thermal Ti(CH₃CH(CH₃)O)4–SiH₂Cl₂ ALD of Ti₅Si₃ onto a Ti₅Si₃(0001) slab terminated by both Si and Ti, doses: 10 Pa for 2 s then 100 Pa for 10 s, with 5 s purges by a mean-field microkinetic model on RPBE//rev-vdW-DF2 (worse than guessing on published processes) (remark: this model missed its lab check; the model has no sink for the precursor's carbon, so any that stays limits growth; some by-products' volatility is assumed; etching; that may be false, as this functional puts deposition too far uphill; the amount may depend on the film's assumed reach) -> net Si deposition per ALD cycle at 300 °C -5.6 atoms/nm², net Ti deposition per ALD cycle at 300 °C -9.4 atoms/nm², net Si deposition per ALD cycle at 400 °C -5.6 atoms/nm², net Ti deposition per ALD cycle at 400 °C -9.4 atoms/nm²